When an O vacancy with added 2 F near the interface of SiO2 on the polar faces of 4H-SiC (5.0 Å from interface 1 on the amorphous SiO₂ side, Si-face (0001) 4H-SiC/SiO₂ interface) is calculated with HISS (remark: one site in one model; shallow levels aren't counted), the lowest-energy charge state throughout the 4H-SiC gap is 0.00 e.